{"compound": "(11-20) SrCaSTe surface", "space_group": "R3m", "system": "11.0 Å film", "method": "DFT (PBE)", "valence band maximum below the vacuum level [eV]": 4.22}